Computed values

| Compound | Space group | Case | Functional | Remark | Result |
|---|---|---|---|---|---|
| AuSn | P63/mmc | NiAs-type structure, in shear on (0001) along [2-1-10], other stresses relaxed | r²SCAN | - | relative volume change at 1.4% shear strain 0.0 %; relative volume change at 3.5% shear strain 0.1 %; relative volume change at 7% shear strain 0.3 %; relative volume change at 10.5% shear strain 0.7 %; relative volume change at 14% shear strain 1.3 % |
| amorphous In-Ga-O with In:Ga = 3:1 | - | In atom (bonded to 5 O and 1 H; to 5 O without the defect; 2.32 Å from the defect) at an O vacancy holding one H (charge -1; as H on metal; the missing O was bonded to 4 In; nearest metals In at 1.7 Å, In at 2.3 Å, In at 2.4 Å, In at 2.7 Å and In at 3.2 Å) | r²SCAN | such values missed their lab check, which had only other elements; a learned potential made the glass; it may ionize in a larger cell; metals trap two of the electrons, and in HSE06 such forms are almost never as stable as charge +1; the sign means little, as η is near 1 | QCC C_Q for In-115 -164 MHz; electric-field-gradient (EFG) asymmetry η 0.99 |
| wurtzite aluminum nitride | P6_3mc | Al-site Sr (Sr_{Al}), charge +2, spin 3/2, about Cs symmetry, nucleus: Sr with 5 N at 2.26 to 2.93 Å, part of the defect, 2.3 Å from the atom with the most spin | PBEsol on HSE06 geometries | the ground state is unsure; rough, as it's sensitive to the k-mesh; the isotropic part lacks core polarization | isotropic ⁸⁷Sr hyperfine coupling constant -1.80 MHz; ⁸⁷Sr anisotropic hyperfine coupling b (A∥ = a + 2b) 1.60 MHz |
| amorphous In-Zn-O with In:Zn = 1:5 | - | Zn atom (bonded to 4 O; 3.19 Å from the defect) at interstitial H (charge +1; as a hydroxyl; nearest metals Zn at 2.2 Å, Zn at 2.3 Å, Zn at 2.5 Å, Zn at 2.8 Å and Zn at 2.9 Å) | LAK on r²SCAN geometries | such values missed their lab check; a learned potential made the glass; the sign means little, as η is near 1 | QCC C_Q for Zn-67 10.6 MHz |
| rutile titanium dioxide | - | Ti-site vanadium, charge 0, spin 1/2, about C2v symmetry, nucleus: O with 3 Ti at 1.93 to 2.00 Å, 5.45 Å from the atom with the most spin, mean of 4 alike | r²SCAN on HSE06 geometries | its structure isn't quite that of the measured centre; the sign means little, as η is near 1 | ¹⁷O quadrupole coupling constant 1.30 MHz |
| clean wurtzite ZnO(10-10) | - | Cl atom (bonded to Mo) of intact adsorbed MoO2Cl2, coverage 0.75 per nm² | PBEsol ΔSCF on r²SCAN+rVV10 geometries | its lab check passed, but had no case like this; partly dissociated, with a bond stretched by over 18%; at best metastable, as a reacted form is lower; less sure, as electrons probably drifted into a level that the hole pulls down | Cl 2p3/2 core ionization energy (relative to the vacuum level of the surface with no adsorbate, calibrated using one experimental peak) 204.22 eV |
| β-gallium oxide | - | complex of interstitial Li and Ga-site Be (Li_{i}–Be_{Ga}), charge +1, spin 1/2, on the Ga site with 4 O at a mean 1.84 Å, about Cs symmetry, nucleus: Ga with 4 O at 1.82 to 1.89 Å, 4.25 Å from the atom with the most spin, mean of 2 alike | r²SCAN on HSE06 geometries | - | C_Q(⁶⁹Ga) 19.9 MHz; Voronoi spin population of the atom 0.001 electrons |
| polar o-ZrO2 co-doped with cation-site V (3.12%) and anion-site N (1.56%) | - | stress-free, one quasi-random Zr31VO63N cell, single domain, axis 1 the long one and 3 along the polarization as counted from fluorite | r²SCAN+rVV10 | not checked against measurements | stiffness tensor element c11 343 GPa; stiffness tensor element c22 375 GPa; stiffness tensor element c33 370 GPa; stiffness tensor element c23 122 GPa; stiffness tensor element c13 100 GPa; stiffness tensor element c12 130 GPa |